DFT results

monoclinic zirconium(IV) oxide, (001) facet, 7.8 Å slab / r2SCAN meta-GGA / valence band maximum below the vacuum level: 7.45 eV